First-principles data

DFT-PBEsol gives CrCu₃Te₃Se (R3m) a mean atomic volume of 23.6 Å³/atom.